the RPA on a reaction (on r2SCAN's orbitals) run on SrHg (Pm-3m), reaction: uptake_N2 finished: RPA-calculated energy liberated on incorporation of N2 = 1.28 eV per molecule
the RPA on a reaction (on r2SCAN's orbitals) run on C1b MnNiSb, reaction: uptake_N2 finished: RPA-calculated energy liberated on incorporation of N2 = 0.68 eV per molecule
the RPA on a reaction (on r2SCAN's orbitals) run on SrTl2 (P63/mmc), reaction: uptake_N2 finished: RPA-calculated energy liberated on incorporation of N2 = 0.28 eV per molecule
the RPA on a reaction (on r2SCAN's orbitals) run on YAuGe (P63mc), reaction: uptake_N2 finished: RPA-calculated energy liberated on incorporation of N2 = 2.66 eV per molecule
the RPA on a reaction (on r2SCAN's orbitals) run on La3Au4 (R-3) finished: RPA-calculated energy liberated on incorporation of N2 = 3.62 eV per molecule